Within r2SCAN+U, orthorhombic ZnNiMnO4 [Imma] is found to have a ΔE_f of -1.7 eV/atom.

trigonal Bi4SnTe7 [P3m1] was studied in hybrid DFT (HSE06), where its calculated band gap equals 0.2 eV.

tetragonal PtI3Cl [I-4] was studied in r2SCAN+rVV10, where its ΔE_f equals -0.2 eV/atom.

rhombohedral ScCrS3 [R-3] was studied in DFT (r2SCAN), where its ΔE_f equals -1.5 eV/atom.